Calculations on a surface Cu atom (bonded to 9 Cu, and to O of the adsorbate; 0.1 Å above the adsorbate-free surface's top heavy atom; one of 2 alike) beside reacted WO2Cl2 (split into ClO2W (on Cu) and Cl (on Cu)) on bare Cu(111) surface (adsorption density 1.14 nm⁻²) with r2SCAN on r2SCAN+rVV10 geometries (remark: other products may be lower) yield a Bader charge of Cu (ground state) of 0.14 e and a Bader charge of Cu (with the core hole, counting its charge) of 0.64 e.